Calculated properties

compound	system	theory	maximum Cl-Al-N angle [°]	smallest Cl–Al–O bond angle [°]	maximum Cl-Al-O angle [°]	θ_N-Al-O [°]
gaseous AlCl2(dmae)	name: dichloro(2-dimethylaminoethoxo)aluminium	ωB97X-D3(BJ)	108	117	119	90